DFT results

Crystal, Space group, Case, Functional, Remark, Result
amorphous In-Ga oxide (In:Ga = 1:1), -, "In atom (bonded to 5 O and 1 H; to 6 O without the defect; 2.09 Å from the defect) at an O vacancy holding one H (charge -1; as H on metal; the missing O was bonded to 1 In and 2 Ga; nearest metals In at 1.5 Å, Ga at 1.7 Å, Ga at 2.7 Å, Ga at 3.5 Å and In at 3.7 Å)", HSE06 on r2SCAN geometries, "such values missed their lab check, which had only other elements; a learned potential made the glass; metals trap two of the electrons, and in HSE06 such forms are almost never as stable as charge +1", ¹¹⁵In NQCC (C_Q) 227 MHz
Si dangling bond (backed by three Si) near the interface of SiO2 on Si(001) under 1.5% biaxial compression, -, 0.9 Å on the silicon side of interface no. 2, HSE06, one site in one model, "total spin magnetization in charge state +1 0.00 Bohr magnetons; nearest-neighbour distance of the Si atom (Si–Si), q = +1 2.294 Å; intrinsic atomic orbital (IAO) partial charge of Si in charge state +1 0.27 e"
single Ag atom on free-standing monolayer 1H-MoSe2 with one Se of the top layer substituted by O, -, -, r2SCAN+rVV10, not checked against measurements, "activation energy for passing through the sheet from above, starting from the landing site 3.92 eV; energy barrier for penetration through the sheet from below, measured from the landing site 3.80 eV"
"SiMe3Cl adsorbed on fluorinated β-Ga2O3(010), with 2.9 terminal F and 8.7 bridging F per nm²", -, "molecular adsorbate, areal density 0.73 nm⁻²", ωB97M-V//r2SCAN+rVV10, "not checked against measurements; the surface is metastable, as it has a lower form; at best metastable, as a reacted form is lower in r2SCAN+rVV10", adsorbate binding energy Eb (more negative = stronger binding) -1.03 eV
adsorbed CH3CH2CHC on Al/Ir-terminated IrAl(110), -, -, r2SCAN+rVV10//rev-vdW-DF2, the same calculation in rev-vdW-DF2 missed its lab check, "formation energy (reference species: CH4(g), H2(g)) 3.60 eV"
Al2O3 on arsenic-terminated (001) GaAs, -, model's 4 O atoms bonded to four Al in the amorphous Al2O3 in a stack, PBEsol on HSE06 geometries, atoms' shifts narrowly missed their lab check; one small model of the interface, average initial-state oxygen 1s core-level binding energy shift with respect to the mean line position within the amorphous Al2O3 0.36 eV; lowest initial-state contribution to the oxygen 1s chemical shift from the mean peak position inside the amorphous Al2O3 0.18 eV; maximum initial-state O 1s core-level shift relative to the mean line inside the amorphous Al2O3 0.55 eV
the gas-phase dissociation Zn(MeCp)2 → Zn(MeCp) + MeCp, -, -, ωB97M-V//ωB97X-D3(BJ), not checked against measurements, "bond strength (BDE, 0 K) 2.50 eV"
clean Ir(111) surface, -, "Cl atom (bonded to 3 Ir of the surface) of reacted BCl3 (split into BCl2 (on Ir) and Cl (on Ir)), θ = 0.98 nm⁻²", PBEsol ΔSCF on r2SCAN+rVV10 geometries, not checked against measurements; other products may be lower, Cl 2p3/2 binding energy shift relative to Cl bonded to B in gas-phase BCl3 (work function of the adsorbate-free surface added) -2.34 eV
amorphous InGaZnO_x (In/Ga/Zn molar ratio 5/1/3), -, "O atom (neighbours Zn at 2.01 Å (which has 4 O), In at 2.11 Å (5 O), In at 2.17 Å (7 O), In at 2.30 Å (6 O); 2.51 Å from the defect) at an O vacancy (charge +2; the missing O was bonded to 2 In and 1 Zn; nearest metals Zn at 2.0 Å, In at 2.4 Å, In at 2.5 Å, In at 3.4 Å and In at 3.5 Å), smeared by 1 eV, energy axis anchored to the peak position measured for ZnO", r2SCAN with a full core hole, such values missed their lab check; a learned potential made the glass, O K-edge absorption threshold (taken at a cross-section of 0.25 Mb) 531.60 eV; absorption-weighted mean photon energy ⟨E⟩ at the O K edge from 528 to 548 eV 538.16 eV; location of the 1st of 3 maxima in the O K-edge absorption cross-section 534.0 eV; O K-edge NEXAFS peak energy (2nd peak out of 3) 539.3 eV; O K-edge XANES peak position (peak 3 of 3) 545.2 eV
Hf2Si2O5N2 with an amorphous structure, -, "reaction Si-N + H2O → Si-OH + H-N of one molecule with one Si-N bond, at one 1.78 Å bond picked for a low transition state and for a low product, with the attacked Si bonded to 3 O and 1 N, and the leaving N to 3 Si at angles of 116° and 120° to the bond", PBE0-D3(BJ) on r2SCAN+rVV10 geometries, the same calculation in r2SCAN+rVV10 missed its lab check on reaction energies; a learned potential made the glass; the search is unsure in glasses with a metal, energy of the product minus that of the free molecule plus the empty glass -2.32 eV
bare Pt(111), -, "O atom (in C9H9O3Ru; bonded to C; O-C 1.17 Å; one of 2 alike) of the adsorbed product of the step Ru(dmbd)(CO)3 → C9H9O3Ru* + H* (Ru(dmbd)(CO)3 dissociates at a C-H bond of one of the diene's methyls; dmbd = 2,3-dimethylbutadiene), coverage 0.94 per nm²", r2SCAN ΔSCF on r2SCAN+rVV10 geometries, "its lab check passed, but had no case like this; the program warned about the relaxation's electronic state; the product may have lower forms", binding energy Eb of the oxygen 1s level with respect to the Fermi energy after calibration to one experimental line 531.14 eV
glassy InGaZnO4, -, "In atom (bonded to 5 O; 3.31 Å from the defect) at interstitial H (charge +1; as a hydroxyl; nearest metals Zn at 2.4 Å, Zn at 2.5 Å, Zn at 2.6 Å, In at 2.7 Å and Zn at 2.9 Å)", HSE06 on r2SCAN geometries, "such values missed their lab check, which had only other elements; a learned potential made the glass; includes a lasting rearrangement of the glass", ¹¹⁵In NQCC (C_Q) 188 MHz
inward diffusion of N at the Si-terminated NiSi2(111) surface, -, "2.0 N atoms/nm², from its most stable site up to 2.58 Å deep to that 2.58 to 5.16 Å deep", rev-vdW-DF2 + harmonic transition-state theory, "not checked against measurements; a whole plane shifted sideways, so it may depend on the slab's size", log10 k (k in s⁻¹) at 200 °C 5.7; log10 k (k in s⁻¹) at 300 °C 7.0; log10 k (k in s⁻¹) at 400 °C 7.9
Sn at a Σ3(110) twist GB in bcc Mo, -, one impurity atom per 0.84 nm², RPBE, the same calculation in r2SCAN missed its lab check, solute segregation energy to the lowest-energy site from a substitutional site in bulk Mo (negative if bound) -0.13 eV
Al segregant at the Ti-terminated Mo(110)/TiN(111) coincidence interface, -, "solute on the most open Mo site, one per 0.98 nm², 14:13 cell match, 0.8° rotation, TiN strain 0.2% and -2.7%", r2SCAN, "not checked against measurements; an idealized interface, with no sites tried inside the TiN", impurity segregation energy with respect to the substitutional position in bulk Mo (negative = attractive) -0.01 eV
gaseous AlH(AsH3), -, name: (arsine)hydridoaluminium, ωB97X-D3(BJ), the neutral has a lower form, Al(center)–H(ligand) distance 1.673 Å; Al–As distance 2.798 Å; θ(As–Al–H) 72 °
gaseous CoOF⁻, -, "quartet, anion of: fluorooxocobalt", ωB97X-D3(BJ), -, harmonic frequency 1 of 4 (lowest to highest) 152 1/cm; harmonic frequency 2 of 4 (lowest to highest) 155 1/cm; harmonic frequency 3 of 4 (lowest to highest) 541 1/cm; harmonic frequency 4 of 4 (lowest to highest) 905 1/cm
isolated neutral Br–Kr atom pair, -, "lowest state identified, negative values mean the krypton end is negative", scalar-relativistic r2SCAN, -, dipole moment at a separation of 0.3 Å 0.20 D; dipole moment at a separation of 0.35 Å -0.36 D; dipole moment at a separation of 0.4 Å 0.06 D; dipole moment at a separation of 0.45 Å 0.41 D; dipole moment at a separation of 0.5 Å 0.34 D; dipole moment at a separation of 0.6 Å 0.54 D
surface reaction Ta(NH)F* → TaF* + NH* on the N termination of ε-phase TaN(10-11), -, -, harmonic transition-state theory on rev-vdW-DF2, this method missed its lab check on barriers; the saddle has no imaginary mode on a rigid slab, "log10 of the rate constant of the forward reaction in s⁻¹ at 200 °C 4.9; log10 of the rate constant of the forward reaction in s⁻¹ at 300 °C 6.2; log10 of the rate constant of the forward reaction in s⁻¹ at 400 °C 7.2; log10 of the site-normalized backward rate constant in s⁻¹ at unit coverages, 300 °C 7.9"
gaseous S(NH2)2, -, -, PBE0-D3(BJ), -, "dipole moment 3.08 D; energy of the highest occupied molecular orbital -6.58 eV; computed E_LUMO − E_HOMO 6.14 eV; zero-point vibrational energy (ZPVE) 142.4 kJ mol⁻¹; molar entropy under standard conditions of pressure, 298 K 270 J/(mol K); harmonic frequency of the mode with the highest IR intensity 485 1/cm"
cubic Y2O3, Ia-3, "Ce on Y's site, on the 8a site with 6 O neighbours at a mean 2.28 Å", DD-RSH-CAM, not checked against measurements, "maximum stable charge state, q_max 1 e"
monoclinic HfO2, P21/c, "C on O's site next to Si on Hf's site, charge +3, spin 1/2, on the O site with 3 Hf at a mean 2.08 Å, about C1 symmetry, nucleus: O with 1 Si at 1.75 Å and 3 Hf at 2.20 to 2.42 Å, 2.62 Å from the atom with the most spin", HSE06, -, ¹⁷O HFC principal value Aii (lowest in magnitude) -4.75 MHz; intermediate-magnitude principal value of the ¹⁷O hyperfine tensor -4.83 MHz; oxygen-17 hyperfine interaction tensor eigenvalue farthest from zero -13.4 MHz; core correction A1c to the ¹⁷O Fermi-contact hyperfine coupling 2.03 MHz
oxygen vacancy (V_O) close to the interface between amorphous Al2O3 and amorphous In3GaZn2O8, -, "2.0 Å from interface 1 in a-Al2O3, coordinated by 2 Al and 1 In", HSE06, one site in one model, "total spin magnetization in charge state +1 1 Bohr magnetons; shortest interatomic distance across the vacant site, Al-In, for charge state q = +1 3.56 Å; largest local magnetic moment by Hirshfeld analysis, on In, charge state +1 0.49 Bohr magnetons"
[TiCl6]2- in aqueous media, -, "octahedral, spin multiplicity 1", ωB97M-V/SMD//B3LYP-D4 with 12 explicit outer waters, -, net IAO charge on the outer-sphere waters -0.23 e